DFT results

harmonic transition-state theory on rev-vdW-DF2 predicts that the reaction AlH(CH3)Cl* → AlH(CH3)* + Cl* on Al-terminated Ni2Al3(10-11) (remark: this method missed its lab check on barriers; an earlier saddle may be higher) has a log10 of the forward rate constant in s⁻¹ (200 °C) of 10.2, a log10 of the forward rate constant in s⁻¹ (300 °C) of 10.6, a log10 of the forward rate constant in s⁻¹ (400 °C) of 10.9, a log10 of the backward rate constant in s⁻¹ (300 °C, per site at unit coverages) of 9.1 and a log10 of the reaction probability per collision from the gas (300 °C) of 0.0.
harmonic transition-state theory on rev-vdW-DF2 predicts that the reaction CHOH* → HCO* + H* on Si-terminated ZrSi₂(021) (axes c < a < b) (remark: this method missed its lab check on barriers) has a log10 of the forward rate constant in s⁻¹ (200 °C) of 9.7, a log10 of the forward rate constant in s⁻¹ (300 °C) of 10.3, a log10 of the forward rate constant in s⁻¹ (400 °C) of 10.7 and a log10 of the backward rate constant in s⁻¹ (300 °C, per site at unit coverages) of 3.2.
harmonic transition-state theory on r²SCAN+rVV10//rev-vdW-DF2 gives the reaction SiH2Cl2* → SiHCl2* + H* on Si-terminated Mo3Si(110) precovered with 17.0 O per nm² (1.35 nm² cell) (remark: the same calculation in rev-vdW-DF2 missed its lab check on clean surfaces' barriers; the surface itself rearranges; the layer rearranges into a lower form than its reference; it may split as it lands; the layer has a lower arrangement that the search missed; the barrier may be too high, as the path starts above the reactants' lowest state; counts from the reactant's rearranged layer; the top may be too high, as its layer is in a higher form than the reactant's; the search may have missed a lower arrangement of the layer; may include a further rebuilding of the surface) a log10 of the forward rate constant in s⁻¹ (200 °C) of -56.5, a log10 of the forward rate constant in s⁻¹ (300 °C) of -44.6 and a log10 of the forward rate constant in s⁻¹ (400 °C) of -36.2.
harmonic transition-state theory on r²SCAN+rVV10//rev-vdW-DF2 gives the reaction MoO(OH)Br2* → MoO2Br2* + H* on Mo/Si-terminated tetragonal MoSi2(110) (remark: the same calculation in rev-vdW-DF2 missed its lab check on barriers) a log10 of the forward rate constant in s⁻¹ (200 °C) of 3.7, a log10 of the forward rate constant in s⁻¹ (300 °C) of 5.3, a log10 of the forward rate constant in s⁻¹ (400 °C) of 6.5 and a log10 of the backward rate constant in s⁻¹ (300 °C, per site at unit coverages) of 5.0.
harmonic transition-state theory on RPBE//rev-vdW-DF2 predicts that the reaction Ti(CH3)Cl3* + H* → TiCl3* + CH4* on Al-terminated Al3Ti(110) precovered with 17.1 H per nm² (1.4 nm² cell) (remark: the layer rearranges into a higher form than its reference, and a lower one may exist; the search may have missed a lower arrangement of the layer; may be too fast, as any rise to the separated fragments isn't counted) has a log10 of the forward rate constant in s⁻¹ (200 °C, per site at unit coverages) of -0.6, a log10 of the forward rate constant in s⁻¹ (300 °C, per site at unit coverages) of 1.5 and a log10 of the forward rate constant in s⁻¹ (400 °C, per site at unit coverages) of 2.9.
harmonic transition-state theory on r²SCAN+rVV10//rev-vdW-DF2 predicts that the conversion of adsorbed CHCHCH and adsorbed oxygen into adsorbed CHCHC and adsorbed OH on Rh(100) (remark: the same calculation in rev-vdW-DF2 missed its lab check on barriers) has a log10 of the forward rate constant in s⁻¹ (200 °C, per site at unit coverages) of 4.3, a log10 of the forward rate constant in s⁻¹ (300 °C, per site at unit coverages) of 5.7, a log10 of the forward rate constant in s⁻¹ (400 °C, per site at unit coverages) of 6.7 and a log10 of the backward rate constant in s⁻¹ (300 °C, per site at unit coverages) of 7.4.
harmonic transition-state theory on rev-vdW-DF2 predicts that CN* dissociation to C* and N* on the Ni/Si termination of NiSi(111) (remark: this method missed its lab check on barriers) has a log10 of the forward rate constant in s⁻¹ (200 °C) of -2.5, a log10 of the forward rate constant in s⁻¹ (300 °C) of 0.3 and a log10 of the forward rate constant in s⁻¹ (400 °C) of 2.2.
harmonic transition-state theory on r²SCAN+rVV10//rev-vdW-DF2 gives the reaction Ru(cymene)(chd)* + O* → Ru(cyclo[CH2CHCHCHCHCH])(cymene)* + OH* on Ru(10-15) precovered with 5.9 O per nm² (1.69 nm² cell, chd: 1,3-cyclohexadiene, cymene: p-cymene) (remark: the same calculation in rev-vdW-DF2 missed its lab check on clean surfaces' barriers; the layer rearranges into a higher form than its reference, and a lower one may exist; an adsorbate's ring lies on the surface, and has nearly left its metal; an adsorbed state may be short-lived; it may split as it lands; the barrier may be far too high, as the path may not begin at the reactant's lowest pose; the search may have missed a lower arrangement of the layer; may be too fast, as any rise to the separated fragments isn't counted) a log10 of the forward rate constant in s⁻¹ (200 °C, per site at unit coverages) of -0.7, a log10 of the forward rate constant in s⁻¹ (300 °C, per site at unit coverages) of 1.7 and a log10 of the forward rate constant in s⁻¹ (400 °C, per site at unit coverages) of 3.4.